DFT results

| Crystal | Symmetry | System | Theory | Remark | Result |
|---|---|---|---|---|---|
| HfZrSe2Te2 | C2/m | - | r²SCAN+D3(BJ) | - | formation energy -1.28 eV/atom |
| ScAl$_2$Ga$_6$ | P6/mmm | - | rSCAN | doubtful: the k-mesh, or the interpolation on it, may be too coarse | average DOS within approximately ±0.2 eV of the Fermi level 0.360 states/eV per atom |
| Mg$_2$Sc$_2$Pd$_3$Pt$_9$ | Cm | ordered, space group Cm, 42% unlike pairs | GGA-PBEsol | - | volume per atom 15.2 Å³ per atom |
| RhC$_6$N$_6$H$_3$ | P-31m | under biaxial strain of -2.4% in the (0001) plane | rVV10 | - | volume per atom 13.3 Å³ per atom |
| ScAg$_2$O$_4$ | I4$_1$/a | - | GGA-PBEsol | - | formation energy -1.33 eV/atom |
| Ag$_5$Cu$_2$Au | Pmm2 | - | r²SCAN | - | volume per atom 15.9 Å³ per atom |
| CoCu$_5$Al | I4mm | - | r²SCAN | doubtful: it includes the strain energy of another functional's geometry | formation energy 0.01 eV/atom |
| SrO$_2$ (strontium peroxide) | Pnma | under biaxial strain of +1.6% in the (001) plane | GGA-PBEsol | - | median optical transition energy 9.588 eV; energy relative to the unstrained structure 2.234 meV/atom; average in-plane normal stress (+ tensile, − compressive) 1.419 GPa |